trigonal H3 La2 Sb1 [P$\bar{3}$m1], temperature: 300, bands: hse06, carriers: holes, doping: 19 by strained cells' levels (r2SCAN, without spin-orbit coupling) -> holes' deformation potential 3.4 eV
ZnBe2S3 [Cmc21] by strained cells' levels (r2SCAN, without spin-orbit coupling) -> holes' deformation potential 2.1 eV
orthorhombic germanium diphosphide [Pnma], temperature: 300, bands: hse06, carriers: holes, doping: 19 by strained cells' levels (r2SCAN, without spin-orbit coupling) -> holes' deformation potential 2.1 eV
rhombohedral H1 Nb1 S2 [R3m] by strained cells' levels (r2SCAN, without spin-orbit coupling) -> holes' deformation potential 1.5 eV
InGa2AsTe3 [Cm], temperature: 300, bands: hse06, carriers: holes, doping: 19 by strained cells' levels (r2SCAN, without spin-orbit coupling) -> holes' deformation potential 2.3 eV
defect chalcopyrite ZnGa2Te4 [I-4], temperature: 300, bands: hse06, carriers: holes, doping: 19 by strained cells' levels (r2SCAN, without spin-orbit coupling) -> holes' deformation potential 2.0 eV
rhombohedral Cs2 O3 Sn2 [R$\bar{3}$m], temperature: 300, carriers: holes, doping: 19 by r²SCAN -> holes' deformation potential 0.9 eV, electronic permittivity, as AMSET was given it 4.4, static permittivity, as AMSET was given it 9.4, polar phonon's effective energy 25 meV, longitudinal modulus, as AMSET was given it 52 GPa
orthorhombic Ge1 Pd1 S3 [Pmma], temperature: 300, carriers: holes, doping: 19 by r²SCAN -> holes' deformation potential 2.8 eV, electronic permittivity, as AMSET was given it 7.5
trigonal Al1 Ge1 Sb1 Te1 [P3m1], temperature: 300, bands: hse06, carriers: holes, doping: 19 by strained cells' levels (r2SCAN, without spin-orbit coupling) -> holes' deformation potential 3.3 eV
tetragonal Cu1 Ga1 I4 [I$\bar{4}$], temperature: 300, bands: hse06, carriers: holes, doping: 19 by strained cells' levels (r2SCAN, without spin-orbit coupling) -> holes' deformation potential 1.0 eV